DFT results

Compound; System; Method; Remark; Result
InBr₂⁻ formation by electron attachment to gas-phase InBr₃ with loss of a neutral bromine atom; -; ωB97M-V//ωB97X-D3(BJ); not checked against measurements; thermochemical threshold energy at 0 K -0.20 eV
gas-phase reaction Ru(EtCp)(dmpd) + H2O → Ru(dmpd)(OH) + EtCpH; dmpd: 2,4-dimethylpentadienyl; CCSD(T)//PBE0-D3(BJ); not checked against measurements; reaction enthalpy at 298 K 238.9 kJ/mol